First-principles data

Crystal  System  Method  Remark  Core-level O 1s binding energy (from the vacuum level of the adsorbate-free surface, calibrated to one measured line) [eV]  Core-level O 1s binding-energy shift (relative to the substrate's own line) [eV]
low-cristobalite SiO2 (101) facet terminated by single silanols at 4.9/nm²  O atom (in C3NiO3; bonded to C; one of 3 alike) of the adsorbed product of the step Ni(CO)4 → Ni(CO)3* + CO, coverage 0.61 per nm²  PBEsol ΔSCF on r²SCAN+rVV10 geometries  its lab check passed, but had no case like this; the product may have lower forms  539.22  1.28